Relaxed structures from a DFT study of CH3 adsorbed on Ru/Si-terminated CsCl-type RuSi(110) precovered with 13.4 O per nm²

They can include metastable forms and reference structures, such as a clean host or a free molecule. Learned potentials proposed many of the starting structures, and made any amorphous part.

A slab (CH3O13Ru32Si32), relaxed in rev-vdW-DF2 with the first 32 atoms held:
81
Lattice="10.1525 0 0 -3.3842 9.5719 0 0 0 25" pbc="T T F"
Ru 0.846 1.196 6
Si 3.384 1.196 6
Ru 5.922 1.196 6
Si 8.46 1.196 6
Si 0 3.59 6
Ru 2.538 3.59 6
Si 5.076 3.59 6
Ru 7.614 3.59 6
Ru -0.846 5.982 6
Si 1.692 5.982 6
Ru 4.23 5.982 6
Si 6.768 5.982 6
Si -1.692 8.375 6
Ru 0.846 8.375 6
Si 3.384 8.375 6
Ru 5.922 8.375 6
Si 0 0 8.072
Ru 2.538 0 8.072
Si 5.076 0 8.072
Ru 7.614 0 8.072
Ru -0.846 2.393 8.072
Si 1.692 2.393 8.072
Ru 4.23 2.393 8.072
Si 6.768 2.393 8.072
Si -1.692 4.786 8.072
Ru 0.846 4.786 8.072
Si 3.384 4.786 8.072
Ru 5.922 4.786 8.072
Ru -2.538 7.179 8.072
Si 0 7.179 8.072
Ru 2.538 7.179 8.072
Si 5.076 7.179 8.072
Ru 0.811 1.189 10.026
Ru 5.925 1.185 10.015
Ru 7.626 3.591 10.015
Ru -0.844 5.973 10.033
Ru 0.856 8.376 10.034
Ru 5.918 8.411 10.026
Si 8.387 1.249 10.121
Si -0.033 3.584 10.134
Ru 2.51 3.565 10.051
Si 5.081 3.586 10.111
Si 1.704 5.974 10.135
Ru 4.244 6.017 10.051
Si 3.379 8.408 10.134
Si 3.407 1.165 10.21
Si 6.806 5.972 10.21
Si -1.604 8.313 10.202
Si -3.353 9.551 12.012
Ru 2.421 0.112 12.107
Ru -0.82 2.341 12.108
Ru 4.341 2.42 12.101
Ru 5.934 4.673 12.101
Ru 0.851 4.779 12.07
Ru 2.547 7.176 12.07
Ru 7.469 7.253 12.107
Ru 4.288 9.565 12.109
Si 2.1 2.792 12.768
Si 4.837 6.662 12.769
O 0.842 6.584 13.016
O -0.796 4.123 13.078
O 2.616 8.948 13.077
O 7.691 1.741 13.172
Si -0.509 7.539 13.174
O 1.241 1.529 13.397
O 5.741 7.892 13.397
Si 4.772 0.463 13.472
Si 7.922 4.918 13.472
Si 6.376 2.67 13.82
O 4.851 3.748 13.835
O 2.223 3.943 14.024
O 3.791 6.161 14.023
O -1.571 6.435 14.02
O 0.178 8.908 14.02
O 5.586 1.404 14.629
O 7.306 3.837 14.629
Si 3.618 4.621 14.587
C 3.753 4.527 16.418
H 3.673 3.482 16.75
H 4.721 4.93 16.745
H 2.951 5.11 16.892

A slab (CH3O13Ru32Si32), relaxed in rev-vdW-DF2 with the first 32 atoms held:
81
Lattice="10.1525 0 0 -3.3842 9.5719 0 0 0 25" pbc="T T F"
Ru 0.846 1.196 6
Si 3.384 1.196 6
Ru 5.922 1.196 6
Si 8.46 1.196 6
Si 0 3.59 6
Ru 2.538 3.59 6
Si 5.076 3.59 6
Ru 7.614 3.59 6
Ru -0.846 5.982 6
Si 1.692 5.982 6
Ru 4.23 5.982 6
Si 6.768 5.982 6
Si -1.692 8.375 6
Ru 0.846 8.375 6
Si 3.384 8.375 6
Ru 5.922 8.375 6
Si 0 0 8.072
Ru 2.538 0 8.072
Si 5.076 0 8.072
Ru 7.614 0 8.072
Ru -0.846 2.393 8.072
Si 1.692 2.393 8.072
Ru 4.23 2.393 8.072
Si 6.768 2.393 8.072
Si -1.692 4.786 8.072
Ru 0.846 4.786 8.072
Si 3.384 4.786 8.072
Ru 5.922 4.786 8.072
Ru -2.538 7.179 8.072
Si 0 7.179 8.072
Ru 2.538 7.179 8.072
Si 5.076 7.179 8.072
Ru 0.799 1.183 10.047
Ru 5.933 1.199 10.033
Ru 7.631 3.605 10.017
Ru -0.844 5.978 10.02
Ru 0.857 8.366 10.012
Ru 5.922 8.408 10.029
Si 3.431 1.135 10.136
Si 8.373 1.233 10.149
Ru 2.513 3.532 10.062
Si -0.032 3.591 10.1
Si 5.052 3.571 10.112
Si 1.691 5.931 10.13
Ru 4.256 6.008 10.079
Si 3.373 8.403 10.121
Si 6.819 6.025 10.205
Si -1.656 8.293 10.195
Ru 2.539 0.02 12.028
Ru 4.231 2.287 12.092
Ru -0.812 2.354 12.083
Ru 6.027 4.721 12.085
Ru 2.489 7.149 12.051
Ru 4.386 9.46 12.124
Si 0.194 0.111 12.2
Ru 0.901 4.699 12.159
Ru 7.403 7.316 12.17
Si 1.919 2.518 12.683
Si 4.688 6.485 12.725
O 5.834 3.018 13.027
O 0.794 6.58 13.009
O -0.787 4.088 13.148
O 2.661 8.884 13.086
Si -0.581 7.478 13.267
O 0.997 1.234 13.415
O 8.002 1.503 13.436
O 5.537 7.727 13.381
Si 4.833 0.385 13.554
Si 7.955 4.878 13.629
O 3.8 5.678 13.924
O 2.954 3.039 13.975
Si 2.481 4.664 14.033
O 0.203 8.859 14.036
Si 6.787 2.339 14.176
O -1.537 6.368 14.193
O 5.722 1.219 14.778
O 7.458 3.713 14.821
C 1.672 5.007 15.669
H 0.772 4.389 15.794
H 1.395 6.067 15.755
H 2.385 4.765 16.473

A slab (CH3O13Ru32Si32), relaxed in rev-vdW-DF2 with the first 32 atoms held:
81
Lattice="10.1525 0 0 -3.3842 9.5719 0 0 0 25" pbc="T T F"
Ru 0.846 1.196 6
Si 3.384 1.196 6
Ru 5.922 1.196 6
Si 8.46 1.196 6
Si 0 3.59 6
Ru 2.538 3.59 6
Si 5.076 3.59 6
Ru 7.614 3.59 6
Ru -0.846 5.982 6
Si 1.692 5.982 6
Ru 4.23 5.982 6
Si 6.768 5.982 6
Si -1.692 8.375 6
Ru 0.846 8.375 6
Si 3.384 8.375 6
Ru 5.922 8.375 6
Si 0 0 8.072
Ru 2.538 0 8.072
Si 5.076 0 8.072
Ru 7.614 0 8.072
Ru -0.846 2.393 8.072
Si 1.692 2.393 8.072
Ru 4.23 2.393 8.072
Si 6.768 2.393 8.072
Si -1.692 4.786 8.072
Ru 0.846 4.786 8.072
Si 3.384 4.786 8.072
Ru 5.922 4.786 8.072
Ru -2.538 7.179 8.072
Si 0 7.179 8.072
Ru 2.538 7.179 8.072
Si 5.076 7.179 8.072
Ru 5.94 1.171 9.998
Ru 2.499 3.568 10.043
Ru 7.63 3.615 10
Ru 0.842 8.377 10.034
Ru 0.837 1.171 10.076
Si 5.099 3.538 10.086
Si -0.032 3.611 10.094
Ru -0.873 6 10.068
Si 1.655 5.962 10.125
Ru 4.237 5.997 10.068
Si 3.345 8.348 10.097
Ru 5.963 8.394 10.067
Si 3.402 1.145 10.151
Si 8.382 1.256 10.185
Si -1.669 8.346 10.197
Si 6.792 5.989 10.268
Si 9.784 0.222 12.011
Ru 4.37 2.298 12.029
Ru 2.455 0.113 12.149
Ru -0.705 2.535 12.113
Ru 5.95 4.546 12.078
Ru 0.783 4.781 12.073
Ru 2.417 7.112 12.076
Ru 4.085 9.369 12.052
Si 1.975 2.605 12.319
Ru 7.435 7.299 12.272
Si 4.616 6.376 12.64
O 7.689 1.717 13.091
O 0.787 6.511 13.134
O -0.813 4.222 13.217
O 5.585 7.545 13.239
O 2.494 8.789 13.197
O -2.667 9.24 13.15
Si -0.578 7.4 13.409
Si 4.692 0.351 13.486
Si 7.867 4.917 13.594
Si 6.396 2.562 13.814
O 2.134 3.515 13.797
O 4.828 3.604 13.781
O 3.582 5.859 13.899
O 0.047 8.834 14.11
O -1.653 6.399 14.291
Si 3.447 4.303 14.442
O 5.549 1.31 14.6
O 7.239 3.768 14.672
C 3.432 4.198 16.277
H 3.435 3.145 16.593
H 2.535 4.684 16.686
H 4.322 4.693 16.69

A slab (O13Ru32Si32), relaxed in rev-vdW-DF2 with the first 32 atoms held:
77
Lattice="10.1525 0 0 -3.3842 9.5719 0 0 0 25" pbc="T T F"
Ru 0.846 1.196 6
Si 3.384 1.196 6
Ru 5.922 1.196 6
Si 8.46 1.196 6
Si 0 3.59 6
Ru 2.538 3.59 6
Si 5.076 3.59 6
Ru 7.614 3.59 6
Ru -0.846 5.982 6
Si 1.692 5.982 6
Ru 4.23 5.982 6
Si 6.768 5.982 6
Si -1.692 8.375 6
Ru 0.846 8.375 6
Si 3.384 8.375 6
Ru 5.922 8.375 6
Si 0 0 8.072
Ru 2.538 0 8.072
Si 5.076 0 8.072
Ru 7.614 0 8.072
Ru -0.846 2.393 8.072
Si 1.692 2.393 8.072
Ru 4.23 2.393 8.072
Si 6.768 2.393 8.072
Si -1.692 4.786 8.072
Ru 0.846 4.786 8.072
Si 3.384 4.786 8.072
Ru 5.922 4.786 8.072
Ru -2.538 7.179 8.072
Si 0 7.179 8.072
Ru 2.538 7.179 8.072
Si 5.076 7.179 8.072
Ru 5.939 1.197 10.019
Ru 2.514 3.598 10.038
Ru 7.644 3.588 10.018
Ru -0.839 5.985 10.036
Ru 0.857 8.38 10.013
Ru 5.934 8.414 10.039
Ru 0.834 1.177 10.073
Si 3.389 1.152 10.146
Si -0.028 3.579 10.099
Si 5.042 3.561 10.075
Si 1.674 5.975 10.106
Ru 4.26 6.034 10.077
Si 3.359 8.397 10.131
Si 8.4 1.204 10.156
Si 6.803 5.968 10.195
Si -1.676 8.286 10.18
Ru -0.783 2.295 12.122
Ru 4.096 2.301 12.125
Ru 0.801 4.719 12.084
Ru 5.928 4.697 12.064
Ru 2.481 7.126 12.079
Ru 7.436 7.203 12.142
Ru -0.867 9.523 12.053
Ru 4.372 9.452 12.136
Si -3.264 9.502 12.284
Si 4.734 6.579 12.741
Si 1.659 2.168 12.844
O 5.958 2.834 12.773
Si 3.069 4.303 12.942
O -0.868 4.11 13.052
O 0.809 6.517 13.069
O 2.601 8.919 13.058
Si -0.559 7.433 13.307
O 8.036 1.462 13.479
O 5.577 7.761 13.496
Si 4.753 0.377 13.584
O 0.764 0.93 13.635
Si 7.882 4.876 13.573
O 3.772 5.575 13.793
O 1.91 3.483 13.921
Si 6.763 2.313 14.103
O 0.189 8.802 14.101
O -1.592 6.345 14.163
O 7.357 3.723 14.738
O 5.669 1.255 14.751
